LDA predicts that Si2GeO6 (space group C2, no. 5) (remark: doubtful: it includes the strain energy of another functional's geometry) has an energy of mixing ΔE_mix (reference states: SiO2 and GeO2, both in space group P3221) of 10.15 meV per atom.